Crystal & Symmetry & Case & Theory & Result \\
\hline
orthorhombic MnNiCuO4 & Imma & - & r2SCAN+U & formation energy per atom -1.4 eV atom⁻¹ \\
orthorhombic Al6Pd5 & Immm & - & r2SCAN & elastic shear modulus 62 GPa; tensile modulus 163 GPa \\
orthorhombic GaAgTeSe & I212121 & - & an optimally tuned hybrid with spin-orbit coupling & calculated E_gap 1.4 eV \\
tetragonal VNb8 & I4/mmm & - & r2SCAN & color coordinate difference a* − b* 0.3 \\
monoclinic CdPbAg2Te3S(130) surface & Cm & - & r2SCAN+rVV10 & surface formation energy 0.3 J/m2 \\
trigonal RhLaTeO6 & P-31c & temperature: 600, carriers: electrons, doping: 19 & AMSET, without screening, in r2SCAN with spin-orbit coupling & electron mobility at 600 K (AMSET) 1 cm²/Vs; S (AMSET, ne = 10¹⁹ cm⁻³, T = 600 K) -566 μV/K; AMSET-calculated power factor (PF) at 600 K, maximised over electron concentration 1.9 μW/(cm K²) \\
trigonal Nb2CdBa3O9 & P-3m1 & - & r2SCAN & high-frequency relative permittivity 4.62; minimum optical phonon frequency at q = 0 69 cm^-1; highest zone-centre vibrational frequency including the LO shift 816 cm^-1 \\
hexagonal Mg2Ge3O8 & P63mc & - & HSE06, on the structure from r2SCAN, of the electrons alone, at long wavelengths & Δn (HSE06) 0.160; refractive index from the HSE06 hybrid functional 1.805 \\
trigonal Ge2Te3 & P-31m & - & r2SCAN+U+rVV10 & elastic shear modulus 14 GPa; tensile modulus 36 GPa \\
monoclinic Sc2GeTe4 & C2/m & - & HSE06 & calculated smallest valence-to-conduction band separation at the same k-point 1.29 eV \\
beta-Mo2HfO8 & - & temperature: 300, mass of: Hf, mass: 45.0 & Boltzmann equation in r2SCAN, with Hf's mass set to 45 & average lattice thermal conductivity at 300 K (BTE, r2SCAN) with the atomic mass of one element changed 2.58 W/(m K); largest eigenvalue of κ_lat (r2SCAN, phonon BTE, T = 300 K, one element's mass altered) 3.10 W/(m K); lowest directional κL at 300 K (r2SCAN, phonon BTE, mass of one element altered) 2.04 W/(m K); κL,max/κL,min at 300 K (r²SCAN, BTE, mass of one element modified) 1.52; isotopically pure average lattice thermal conductivity at 300 K (r2SCAN, BTE, one element's mass changed) 2.60 W/(m K); mean relative phonon linewidth at 300 K (BTE, r2SCAN, one element's mass changed) 2.68 % \\
hexagonal ordered In0.25Ga0.75Te & P63mc & - & HSE06 & calculated E_gap 0.9 eV \\
rhombohedral InNaCl3 & R3 & - & r2SCAN+rVV10 & net magnetic moment μ 0.0 μB per atom \\
GaAl3N4 & Pm & - & r2SCAN & maximum directional lattice thermal conductivity at 300 K from the Boltzmann transport equation with r2SCAN 174.71 W/(m K) \\
thortveitite-type In2Si2O7 & - & - & HSE06 & formation energy per atom -2.4 eV atom⁻¹ \\
tetragonal Cu2RuY3 & P4/mmm & - & r2SCAN & formation energy per atom -0.3 eV atom⁻¹ \\